Calculated properties

## Cu3VSe2S2 [Cmm2], holes
r2SCAN with spin–orbit coupling results
remark: The undoped crystal's own electrons and holes change the coefficient by 10 μV/K or more up to 10¹⁸ per cm³ at 900 K, and the second set's often at heavier doping and lower temperature too. Those values hang on the gap, and on giving electrons and holes the same relaxation time. r2SCAN usually makes a gap too narrow. HSE06 gives these bands a gap of 1.77 eV
Seebeck coefficient α for a doping density of 1e+18/cm³ at 300 K: 528 μV K⁻¹
Seebeck coefficient α for a doping density of 1e+19/cm³ at 300 K: 337 μV K⁻¹
Seebeck coefficient α for a doping density of 1e+20/cm³ at 300 K: 182 μV K⁻¹
Seebeck coefficient α for a doping density of 1e+21/cm³ at 300 K: 70 μV K⁻¹